Computed values

Within HSE, a neutral Ga-on-Ta antisite (Ga_Ta) (14-fold site) in Ta5GaB2 in No. 69 (32-atom cell) is found to have a N(E) within ~0.4 eV of EF of 0.275 states/eV per atom.
Rb substituting for Ba (Rb_Ba) in BaTeSe2 in No. 99 (1 in 8) was studied in HSEsol, where its N(E) within ~0.4 eV of EF equals 0.192 states/eV per atom.